DFT results

compound & space group & case & functional & remark & result \\
\hline
intermetallic La$_{4}$Au$_{3}$Ag & Pm & Cd substituting for Ag (Cd$_\text{Ag}$), 1/4 substitution & vdW-DF-cx & - & near-Fermi-level density of states (DOS, window half-width ≈ 0.4 eV) 0.931 states/eV per atom \\
chromium tin oxide CrSnO$_{2}$ & P6$_{3}$/mmc & Al substituting for Cr (Al$_\text{Cr}$), 1/8 substitution & hybrid DFT (HSE06) & - & near-Fermi-level density of states (DOS, window half-width ≈ 0.4 eV) 0.108 states/eV per atom; spin polarisation in the vicinity of the Fermi level 2.63 %; net spin magnetization integrated over the cell 20.63 μB; largest atomic spin magnetic moment 2.662 μB \\
LaNiIn & P31m & Zn substituting for In, 1 in 9 & hybrid DFT (HSE06) & - & near-Fermi-level density of states (DOS, window half-width ≈ 0.4 eV) 0.558 states/eV per atom \\
intermetallic MgZr$_{3}$Ti$_{2}$ & P4/mmm & neutral Zr-on-Mg antisite (Zr$_\text{Mg}$), simulation box of 24 atoms & r2SCAN+SOC & - & near-Fermi-level density of states (DOS, window half-width ≈ 0.4 eV) 1.192 states/eV per atom \\
Ti$_{4}$GaC$_{3}$ MAX phase & - & N substituting for C (N$_\text{C}$) (site 2 of 2), 5.56% N doping & DFT (r2SCAN) & - & near-Fermi-level density of states (DOS, window half-width ≈ 0.4 eV) 0.255 states/eV per atom \\
GeSi5C2 & P3m1 & S substituting for C (next to 4 Si), 1 in 8 & DFT (r2SCAN) & doubtful: the cell, or its vacuum, may be too small for this result & near-Fermi-level density of states (DOS, window half-width ≈ 0.4 eV) 0.115 states/eV per atom \\
magnesium vanadium oxide MgV$_{2}$O$_{4}$ & I4$_{1}$/amd & Te substituting for vanadium (Te$_\text{V}$), 1/8 substitution & DFT (PBEsol) & - & near-Fermi-level density of states (DOS, window half-width ≈ 0.4 eV) 0.539 states/eV per atom; spin polarisation in the vicinity of the Fermi level -2.80 %; net spin magnetization integrated over the cell 1.29 μB; largest atomic spin magnetic moment 1.782 μB \\
CaCu2As2 & Cmme & Ag substituting for Cu (5-fold site), 1 in 12 & DFT (r2SCAN) & - & near-Fermi-level density of states (DOS, window half-width ≈ 0.4 eV) 0.268 states/eV per atom \\
titanium tantalum carbide TiTaC$_{2}$ & R$\bar{3}$m & - & DFT (LDA) & - & near-Fermi-level density of states (DOS, window half-width ≈ 0.4 eV) 0.281 states/eV per atom \\
Hf4RuRh3 & I4/mmm & Nb substituting for Hf, 1 in 16 & SOGGA & - & near-Fermi-level density of states (DOS, window half-width ≈ 0.4 eV) 0.809 states/eV per atom \\
Sn$_{5}$Ge$_{3}$Si$_{4}$ & Pm & P substituting for Si (P$_\text{Si}$) (next to 2 Ge and 2 Si), 1/8 substitution & r2SCAN+SOC & - & near-Fermi-level density of states (DOS, window half-width ≈ 0.4 eV) 0.154 states/eV per atom \\
A15 V$_{3}$Pt & Pm$\bar{3}$n & Cd substituting for Pt (Cd$_\text{Pt}$), 1/8 substitution & r2SCAN+SOC & - & near-Fermi-level density of states (DOS, window half-width ≈ 0.4 eV) 1.124 states/eV per atom \\
intermetallic Mn$_{2}$Al$_{5}$ & R$\bar{3}$m & Cr substituting for Mn (Cr$_\text{Mn}$), 1/8 substitution & mTASK & - & near-Fermi-level density of states (DOS, window half-width ≈ 0.4 eV) 0.425 states/eV per atom \\
intermetallic HfMn$_{2}$ & P6$_{3}$/mmc & - & DFT (PBEsol) & - & near-Fermi-level density of states (DOS, window half-width ≈ 0.4 eV) 1.270 states/eV per atom; spin polarisation in the vicinity of the Fermi level 10.03 %; largest atomic spin magnetic moment 0.649 μB \\
intermetallic Pt$_{2}$Ni$_{3}$CuAl$_{6}$ & Cm & - & r2SCAN+rVV10 & - & near-Fermi-level density of states (DOS, window half-width ≈ 0.4 eV) 0.297 states/eV per atom \\
Mn$_{2}$VGeN & I4/mcm & - & DFT (PBEsol) & - & near-Fermi-level density of states (DOS, window half-width ≈ 0.4 eV) 0.868 states/eV per atom; spin polarisation in the vicinity of the Fermi level -32.50 %; largest atomic spin magnetic moment 1.264 μB \\
iron cobalt hafnium silicide FeCoHfSi$_{2}$ & I$\bar{4}$m2 & - & rVV10 & - & near-Fermi-level density of states (DOS, window half-width ≈ 0.4 eV) 0.543 states/eV per atom \\
TaMoCN & P3m1 & B substituting for C (site 2 of 2), 25% B & TPSS & - & near-Fermi-level density of states (DOS, window half-width ≈ 0.4 eV) 0.442 states/eV per atom \\
tin silicide SnSi$_{7}$ & P2$_{1}$/m & neutral Cu in an interstitial position (Cu$_\text{i}$), simulation box of 32 atoms & r2SCAN+SOC & - & near-Fermi-level density of states (DOS, window half-width ≈ 0.4 eV) 0.143 states/eV per atom \\
Nb$_{2}$CuCS$_{2}$ & P3m1 & - & DFT (PBEsol) & - & near-Fermi-level density of states (DOS, window half-width ≈ 0.4 eV) 0.286 states/eV per atom \\
Zr$_{3}$S$_{2}$Te$_{4}$ & R3 & - & DFT (LDA) & - & near-Fermi-level density of states (DOS, window half-width ≈ 0.4 eV) 0.291 states/eV per atom \\
intermetallic PtNi$_{3}$ & I4/mmm & neutral Pt vacancy defect (v$_\text{Pt}$), simulation box of 32 atoms & DFT (PBEsol) & - & near-Fermi-level density of states (DOS, window half-width ≈ 0.4 eV) 1.492 states/eV per atom; spin polarisation in the vicinity of the Fermi level -54.79 %; net spin magnetization integrated over the cell 19.06 μB; largest atomic spin magnetic moment 0.767 μB \\
intermetallic SrNi$_{2}$Zn$_{3}$ & P6/mmm & - & DFT (r2SCAN) & - & near-Fermi-level density of states (DOS, window half-width ≈ 0.4 eV) 0.474 states/eV per atom; G$_{H}$ 40.70 GPa; Hill-averaged Young's modulus 106.0 GPa; elastic stiffness coefficient c$_{11}$ 128.0 GPa; elastic stiffness coefficient c$_{12}$ 48.90 GPa; elastic stiffness coefficient c$_{13}$ 77.44 GPa \\
Ru7B3 & P63mc & P substituting for B, 1 in 12 & hybrid DFT (HSE06) & - & near-Fermi-level density of states (DOS, window half-width ≈ 0.4 eV) 0.636 states/eV per atom \\